Computed values

With r²SCAN+rVV10, we obtain for Mg3MnTe4 in P-4m2 a mean atomic volume of 32.8 Å3/atom.
With DFT (r2SCAN), we obtain for Y2Ru in I4/mcm a dimensionless electron–phonon coupling (EPC) strength λ of 0.38, a share of the total EPC constant due to the three lowest-frequency phonon branches of 37 %, a T_c of 0.13 K, a superconducting critical temperature T_c (anisotropic calculation) of 0.12 K, a McMillan T_c of 0.15 K and a critical temperature T_c estimated with the Allen–Dynes equation of 0.15 K.
Calculations on mozartite CaMnSiO4(OH) with r²SCAN+U and HSE06 yield a maximum longitudinal piezoelectric coefficient e_33* of 0.05 C/m2, a longitudinal d_max of 0.5 pC/N, a maximum piezoelectric strain constant in shear of 1.8 pC/N, an unsigned hydrostatic piezo coefficient d_h of 0.0 pC/N, a largest longitudinal open-circuit electric field per unit uniaxial stress of 5.6 mV m/N and a highest electromechanical coupling constant K² (thickness mode) of 0.0 %.
With hybrid DFT (HSE06), we obtain for monoclinic SrTiV2O8 in C2/m, No. 12 an electronic contribution to the dielectric constant of 3.91, a RI of 1.98, a linear birefringence of 0.142, a normal-incidence reflectivity from ε_∞ of 0.108 and an electronic part of the polarisability (α_el) of 20.2 Å³ per formula unit.